DFT results

compound  symmetry  theory  total energy with respect to the P3-ordered phase [meV per atom]
GeSi3O8  P312  rigid-ion Morse (force field)  -0.892